{"compound": "Zn4ZrSb2As2", "space_group": "P4/mmm", "system": "S substituting for As (4-fold site), 25% S", "method": "GGA-PBEsol", "remark": "doubtful: the k-mesh, or the interpolation on it, may be too coarse", "lattice constant a [Å]": 3.921, "lattice constant c [Å]": 12.63, "mean distance from the doped site to its 4 nearest neighbours [Å]": 2.773, "change in volume per atom [%]": -0.858}
{"compound": "PtPdSe₄", "space_group": "P2₁/c, no. 14", "system": "Au at the Pd position, 1 in 4", "method": "rev-vdW-DF2", "lattice constant a [Å]": 5.815, "lattice constant b [Å]": 5.946, "mean distance from the doped site to its 4 nearest neighbours [Å]": 2.596, "change in volume per atom [%]": 0.694}
{"compound": "YScAl₂N₄", "space_group": "R3̄m, no. 166", "method": "GGA-PBEsol", "lattice constant a [Å]": 3.112, "lattice constant c [Å]": 30.05}
{"compound": "monoclinic Cu₂SnS₃", "system": "Hg at the Cu position (site 2 of 2), 8.33% Hg", "method": "GGA-PBE", "lattice constant a [Å]": 6.767, "lattice constant b [Å]": 11.70, "lattice constant c [Å]": 6.827, "mean distance from the doped site to its 4 nearest neighbours [Å]": 2.592, "change in volume per atom [%]": 2.979}